| formula | symmetry | system | functional | result |
|---|---|---|---|---|
| CaTiF6 | Fm-3m | Ca 2p3/2 core electrons | DFT-HSE06 | binding energy relative to the valence band maximum 341.63 eV |
| 3R-MoSe2 | - | Mo 3d core electrons, reference: molybdenum, in space group 229 | DFT-r2SCAN | binding energy relative to the valence band maximum 228.23 eV; core-level shift 0.33 eV; initial-state shift 0.23 eV; core-level shift due to final-state effects 0.10 eV |
| monoclinic In2Ge2O7 | - | Ge 3d5/2 core electrons | DFT-HSE06 | binding energy relative to the valence band maximum 28.03 eV |
| orthorhombic BeSiN2 | - | N 1s core electrons | DFT-HSE06 | binding energy relative to the valence band maximum 394.27 eV |
| cubic Cu3B7O13Cl boracite | - | O 1s core electrons, reference: IrO2, in space group 136 | DFT-r2SCAN | binding energy relative to the valence band maximum 530.51 eV; core-level shift 0.51 eV; initial-state shift -2.07 eV; core-level shift due to final-state effects 2.57 eV |
| Ta2W2O11 | R-3m | O 1s core electrons, reference: IrO2, in space group 136 | DFT-r2SCAN | binding energy relative to the valence band maximum 528.11 eV; core-level shift -1.89 eV; initial-state shift -3.42 eV; core-level shift due to final-state effects 1.54 eV |
| CuGa3P2Se2 | P-4m2 | Ga 2p3/2 core electrons | DFT-HSE06 | binding energy relative to the valence band maximum 1114.16 eV |
| Zn2InPN4 | Pmn21 | P 2p core level, reference: CoP, in space group 62 | DFT-r2SCAN | binding energy relative to the valence band maximum 130.88 eV; core-level shift 1.38 eV; initial-state shift -0.27 eV; core-level shift due to final-state effects 1.65 eV |
| Sr3GeO | Pnma | Sr 3d5/2 core electrons | DFT-HSE06 | binding energy relative to the valence band maximum 132.34 eV |
| double perovskite Ba2InNbO6 | - | Ba 3d core electrons, reference: barium, in space group 229 | DFT-r2SCAN | binding energy relative to the valence band maximum 777.93 eV; core-level shift -2.57 eV; initial-state shift -4.40 eV; core-level shift due to final-state effects 1.83 eV |
| zinc-blende InAs | F-43m | In 3d core electrons, reference: indium, in space group 139 | DFT-r2SCAN | binding energy relative to the valence band maximum 443.91 eV; core-level shift 0.01 eV; initial-state shift -0.48 eV; core-level shift due to final-state effects 0.49 eV |
| Ag2ZnSnS4 | I-42m | S 2p core level, reference: 2H-TaS2, in space group 194 | DFT-r2SCAN | binding energy relative to the valence band maximum 161.50 eV; core-level shift 0.69 eV; initial-state shift 0.24 eV; core-level shift due to final-state effects 0.45 eV |
| CaWO4 | I41/a | O 1s core level, reference: IrO2, in space group 136 | DFT-r2SCAN | binding energy relative to the valence band maximum 528.13 eV; core-level shift -1.87 eV; initial-state shift -3.49 eV; core-level shift due to final-state effects 1.63 eV |
| SrCu2O2 | I4_1/amd | O 1s core electrons, reference: IrO2, in space group 136 | DFT-r2SCAN | binding energy relative to the valence band maximum 529.68 eV; core-level shift -0.32 eV; initial-state shift -1.38 eV; core-level shift due to final-state effects 1.06 eV |
| SrTiO3 | Imma | O 1s core electrons | DFT-HSE06 | binding energy relative to the valence band maximum 526.36 eV |
| BaCu2S2 | Pnma | S 2p3/2 core electrons | DFT-HSE06 | binding energy relative to the valence band maximum 161.13 eV |